Simulation summary

A pair made of Al at the B position and a N-on-B antisite defect in h-boron nitride (at the measured lattice, charge +1, spin 1/2, about C1 symmetry, nucleus: N with 1 N at 1.40 Å and 2 B at 1.47 to 1.52 Å, 1.4 Å from the atom with the most spin) was studied in DD-PBE0 on HSE06 geometries, where its ¹⁴N isotropic hyperfine coupling constant equals 0.51 MHz, its axial part b of the ¹⁴N hyperfine interaction (A∥ = a_iso + 2b) equals 5.55 MHz, its ¹⁴N nuclear quadrupole coupling constant equals 5.69 MHz and its Voronoi spin population of the atom equals 0.086 electrons. Within DD-PBE0 on HSE06 geometries, Tc at the Al position in 2H-aluminum nitride (charge +2, spin 1, about C3v symmetry, nucleus: N with 4 Al at 1.87 to 1.90 Å, 3.7 Å from the atom with the most spin, mean of 6 alike) is found to have a ¹⁴N isotropic hyperfine coupling constant of 0.41 MHz, an axial part b of the ¹⁴N hyperfine interaction (A∥ = a_iso + 2b) of 0.14 MHz, a ¹⁴N nuclear quadrupole coupling constant of 0.05 MHz and a Voronoi spin population of the atom of 0.004 electrons. Within PBEsol on HSE06 geometries, C on Si's site next to Mg on Si's site in beta-Si3N4 (space group P63/m) (charge -1, spin 1/2, about C1 symmetry, nucleus: N with 2 Si at 1.70 Å, with the most spin) is found to have a ¹⁴N isotropic hyperfine coupling constant of 20.1 MHz, an axial part b of the ¹⁴N hyperfine interaction (A∥ = a_iso + 2b) of 26.3 MHz, a ¹⁴N nuclear quadrupole coupling constant of 3.38 MHz and a Voronoi spin population of the atom of 0.546 electrons. A pair made of Fe at the Ga position and interstitial N in wurtzite gallium nitride (charge 0, spin 2, about Cs symmetry, nucleus: N with 3 Ga at 1.92 to 1.95 Å and 1 Fe at 1.99 Å, 1.99 Å from the atom with the most spin, mean of 2 alike) was studied in r2SCAN on HSE06 geometries (remark: in a test radical the isotropic part was over 25% off the all-electron value), where its ¹⁴N isotropic hyperfine coupling constant equals 6.26 MHz and its axial part b of the ¹⁴N hyperfine interaction (A∥ = a_iso + 2b) equals 0.97 MHz. Within PBEsol on HSE06 geometries, a pair made of Al at the Si position and B at the Si position in disilicon dinitride oxide (Si2N2O) (space group Cmc2_1, No. 36) (charge +1, spin 3/2, about C1 symmetry, nucleus: N with 1 B at 1.59 Å, 1 Si at 1.78 Å and 1 Al at 1.89 Å, with the most spin) is found to have a ¹⁴N isotropic hyperfine coupling constant of 5.92 MHz, an axial part b of the ¹⁴N hyperfine interaction (A∥ = a_iso + 2b) of 10.5 MHz, a ¹⁴N nuclear quadrupole coupling constant of 3.41 MHz and a Voronoi spin population of the atom of 0.681 electrons.